Simulation summary

| crystal | space group | method | result |
|---|---|---|---|
| NaYS2(0001)/trigonal La2O3(0001) heterostructure | - | r2SCAN+rVV10 with HSE06 band edges | valence band lineup (NaYS2 measured from La2O3) 1.20 eV; conduction band lineup (NaYS2 measured from La2O3) -0.897 eV |
| (170)-oriented TbMnSi2 surface | Cmcm, No. 63 | r2SCAN | surface formation energy 1.41 J/m^2 |
| Fm-3m Li3Sb(100) on Pm-3m BaSnO3(100) | - | r2SCAN+rVV10 with HSE06 band edges | valence band lineup (Li3Sb measured from BaSnO3) 3.47 eV; conduction band lineup (Li3Sb measured from BaSnO3) 1.91 eV |
| P4/nmm ZrSiSe(001) on P4mm PbTiO3(100) | - | r2SCAN+rVV10 | d_min (film–substrate) 3.09 Å; potential step due to the interface dipole -0.215 eV |
| ZnPS3/WSe2 heterobilayer | - | r2SCAN+rVV10 with HSE06 band edges | conduction band lineup (ZnPS3 measured from WSe2) 0.179 eV |
| CaLa2Bi2 | Pnma, No. 62 | r2SCAN | crystallographic density D_x 6.70 g/cm³; energy relative to competing phases 90 meV atom⁻¹; cohesive energy of the solid 3.90 eV atom⁻¹; DOS at E_F 0.58 per eV per atom |
| WS2 on ZrNI | - | r2SCAN+rVV10 with HSE06 band edges | conduction band lineup (WS2 measured from ZrNI) 0.412 eV |
| Cu2ZnGeS4(001) on Cu3NbS4(100) | - | r2SCAN+rVV10 | d_min (film–substrate) 2.25 Å |